Simulation summary

According to RPBE-D3//r²SCAN+rVV10, BH3 on the 2×1 reconstructed Si(100) surface terminated by one H per dimer atom (molecularly adsorbed at 0.85 per nm²) (remark: not checked against measurements; counts from the monomer, though the vapour can be largely dimers) has a ΔE_ads (negative means binding) of -0.78 eV. At the HSE06-D3//r²SCAN+rVV10 level, SiMe4 adsorbed on bare α-Al2O3(0001) (molecularly adsorbed at 0.73 per nm²) (remark: not checked against measurements) shows a ΔE_ads (negative means binding) of -0.93 eV. At the vdW-DF2 level, Si(nPr)Cl3 adsorbed on TiN(111), with a full layer of O in the places of the next N, and H on one O in three (molecularly adsorbed at 1.08 per nm²) (remark: not checked against measurements; an idealized termination) shows a ΔE_ads (negative means binding) of -0.70 eV. According to rev-vdW-DF2//r²SCAN+rVV10, TiCl4(ads) on surface-fluorinated monoclinic-phase HfO2(-111) with 18.3 F per 100 Å² (molecularly adsorbed at 0.76 per nm²) (remark: not checked against measurements; partly dissociated, with a bond stretched by over 18%; the surface is metastable, as it has a lower form; a bond of the surface opens) has a ΔE_ads (negative means binding) of -0.67 eV. At the rev-vdW-DF2 level, Al(acac)(CH3)2 adsorbed on Rh(211) (acac: acetylacetonate) (remark: this method missed its lab check; some starts fell apart, so it may be short-lived) shows a binding energy to the surface (negative if bound) of -2.24 eV and a formation energy relative to Al(s), CH4(g), H2O(g) and H2(g) of 2.43 eV. According to RPA@PBEsol//r²SCAN+rVV10, pyridine adsorbed on bare α-quartz SiO2(0001), closed by siloxane bridges (coverage 0.70 per nm², intact) (remark: not checked against measurements) has a ΔE_ads (negative means binding) of -0.28 eV. According to RPBE-D3//r²SCAN+rVV10, HNMe2 adsorbed on a free monolayer of MoS2 (coverage 0.72 per nm², intact) (remark: not checked against measurements) has a ΔE_ads (negative means binding) of -0.39 eV. According to RPBE-D3//r²SCAN+rVV10, HF adsorbed on GaN(0001), with H on three in four of the top Ga atoms (molecularly adsorbed at 0.95 per nm²) (remark: not checked against measurements; the slab has an unscreened polarization field) has a ΔE_ads (negative means binding) of -0.58 eV. At the r²SCAN+rVV10 level, atomic N adsorbed on fluorinated monoclinic ZrO2(-111), with 18.0 F per nm² (θ = 0.75 nm⁻²) (remark: not checked against measurements; distant slab atoms move, so it may depend on the cell's size; the surface is metastable, as it has a lower form; a bond of the surface opens) shows a ΔE_ads (negative means binding) of -0.72 eV and a ΔE_ads relative to ½ N2(g) of 4.07 eV. At the ωB97M-V//r²SCAN+rVV10 level, MeSO3H adsorbed on β-Si3N4(0001) with 6.0 NH2 and 6.0 NH per nm² (coverage 0.67 per nm², intact) (remark: not checked against measurements; at best metastable, as a reacted form is lower in r2SCAN+rVV10) shows a ΔE_ads (negative means binding) of -0.55 eV. At the HSE06-D3//r²SCAN+rVV10 level, H2 on the clean bixbyite Y2O3(111) surface (molecularly adsorbed at 0.52 per nm²) shows a ΔE_ads (negative means binding) of -0.19 eV. At the RPBE//rev-vdW-DF2 level, adsorbed MoOBr3 on Mo(111) (remark: the same calculation in rev-vdW-DF2 missed its lab check; some starts fell apart, so it may be short-lived) shows a binding energy to the surface (negative if bound) of -3.79 eV and a formation energy relative to Mo(s), HBr(g), H2O(g) and H2(g) of -4.71 eV.